Simulation summary

Calculations on the (11-20) surface of magnesium yttrium rhodium antimonide (MgYRh4Sb2) (No. 166) (d_slab = 4.4 Å) with MACE-MPA-0 (machine-learned potential) yield a surface energy of 0.97 J/m2.

With HISS, we obtain for the (0 0 1) surface of Nb-Mo-Mn compound Nb6Mo5Mn (No. 71) (d_slab = 6.7 Å) (remark: doubtful: it includes the strain energy of another functional's geometry) a surface energy of 3.14 J/m2.